First-principles data

r²SCAN gives SrRhSn4 (Cmcm) a lowest energy change on exchanging the positions of two dissimilar atoms of 1.60 eV. r²SCAN predicts that half-Heusler PdErSb (elements: metals) (remark: another defect is cheaper) has a lowest energy change on exchanging the positions of two dissimilar atoms of 6.73 eV. r2SCAN+rVV10 gives WTeSe (P63mc, #186) (elements: metals) a lowest energy change on exchanging the positions of two dissimilar atoms of 6.89 eV. r2SCAN+rVV10 gives Ge4TeSe3 (P63mc, #186) (elements: metals) a lowest energy change on exchanging the positions of two dissimilar atoms of 1.70 eV. r²SCAN gives GaAg2BO4 (I-4, #82) a lowest energy change on exchanging the positions of two dissimilar atoms of 0.73 eV. r²SCAN gives Ni2Lu3 (C2/m, #12) (elements: metals) (remark: another defect is cheaper) a lowest energy change on exchanging the positions of two dissimilar atoms of 1.97 eV. r2SCAN+rVV10 predicts that trigonal IrTe2 has a lowest energy change on exchanging the positions of two dissimilar atoms of 3.27 eV. r²SCAN predicts that Hf2N2Te (P42/nmc) (elements: metals) has a lowest energy change on exchanging the positions of two dissimilar atoms of 10.69 eV. r²SCAN predicts that La2AsN (P21/m, #11) (elements: metals) (remark: another defect is cheaper) has a lowest energy change on exchanging the positions of two dissimilar atoms of 4.76 eV. r²SCAN gives CrB-type LaGa (Cmcm) (elements: metals) (remark: another defect is cheaper) a lowest energy change on exchanging the positions of two dissimilar atoms of 3.41 eV. r2SCAN+rVV10 gives Ag3SbSe2S2 (C2, #5) (remark: another defect is cheaper) a lowest energy change on exchanging the positions of two dissimilar atoms of 2.18 eV. r²SCAN predicts that FeHf (Fd-3m, #227) (elements: metals) has a lowest energy change on exchanging the positions of two dissimilar atoms of 1.69 eV.